First-principles data

LDA run on Ru2CuAl3 in Pmma finished: DOS within ~0.4 eV of E_F = 0.541 states/eV per atom
r²SCAN run on Cu5AgZnO8 in Immm finished: DOS within ~0.4 eV of E_F = 0.463 states/eV per atom
LDA run on Ti2GaC in R3m finished: DOS within ~0.4 eV of E_F = 0.432 states/eV per atom
r²SCAN run on SrGa2Al6 in P4/mmm, Ni_Al (site 2 of 3), sublattice concentration 1/24 (remark: doubtful) finished: DOS within ~0.4 eV of E_F = 0.379 states/eV per atom
OFR2 run on Ir3CoSi2 in Pmc2_1, neutral Co_Ir (next to 8 Ir and 5 Si), 24-atom simulation cell finished: DOS within ~0.4 eV of E_F = 0.607 states/eV per atom, spin polarisation in the vicinity of the Fermi level = -10.85 %, net spin magnetic moment per cell = 6.216 μ_B, maximum spin magnetic moment on a single atom = 1.253 μ_B
r2SCAN+rVV10 run on YCuMnTe3 in Cmcm, Ga_Mn, sublattice concentration 1/6 finished: DOS within ~0.4 eV of E_F = 0.211 states/eV per atom, spin polarisation in the vicinity of the Fermi level = 54.23 %, net spin magnetic moment per cell = 24.11 μ_B, maximum spin magnetic moment on a single atom = 4.378 μ_B
r²SCAN run on Sc5Ag4Al in P4/mmm finished: DOS within ~0.4 eV of E_F = 0.783 states/eV per atom
HSE06 run on TaMo3Ge4Si4 in Pm finished: DOS within ~0.4 eV of E_F = 0.154 states/eV per atom
PBEsol run on Ba2Ag in P-3m1 finished: DOS within ~0.4 eV of E_F = 1.016 states/eV per atom
HSE06 run on Y2Ir4NiGa3 in C222 finished: DOS within ~0.4 eV of E_F = 0.425 states/eV per atom
r²SCAN run on PdNi7 in Fm-3m, neutral Pd-on-Ni antisite (next to 12 Ni), 32-atom cell finished: DOS within ~0.4 eV of E_F = 1.165 states/eV per atom, spin polarisation in the vicinity of the Fermi level = -75.05 %, net spin magnetic moment per cell = 22.86 μ_B, maximum spin magnetic moment on a single atom = 0.851 μ_B
optPBE-vdW run on Ti2Mo2S5Se3 in P3m1, neutral V_S (site 4 of 5), 36-atom simulation cell finished: DOS within ~0.4 eV of E_F = 0.396 states/eV per atom
OFR2 run on Ir4Ga3Al in P4/mmm finished: DOS within ~0.4 eV of E_F = 0.313 states/eV per atom
PBEsol run on Ca2Ga7Ge in P-4m2, neutral Ga vacancy (site 3 of 5), 30-atom cell finished: DOS within ~0.4 eV of E_F = 0.314 states/eV per atom
rev-vdW-DF2 run on Hf4S4Se3Te in P3m1 finished: DOS within ~0.4 eV of E_F = 0.210 states/eV per atom
LDA (VWN) run on PtPdNi3 in C2/m, Au substituting for Pd, 1 in 6 finished: DOS within ~0.4 eV of E_F = 1.550 states/eV per atom, spin polarisation in the vicinity of the Fermi level = -50.83 %, net spin magnetic moment per cell = 15.69 μ_B, maximum spin magnetic moment on a single atom = 0.774 μ_B